DFT results

Cd3Zn2Se2Te3 (space group Imm2), (100) surface, 4.3 Å film by PBEsol -> CBM depth below vacuum 3.58 eV
monoclinic Ge2Bi2Se5 (space group #8), (010) surface, 5.7 Å thick by PBEsol -> CBM depth below vacuum 3.57 eV
orthorhombic MgHg2Se3 (space group #44), (010) surface, 12.9 Å thick by r²SCAN -> CBM depth below vacuum 4.86 eV
YZnAsO (space group R-3m), (11-20) surface, 9.8 Å film by HSE06 -> CBM depth below vacuum 2.70 eV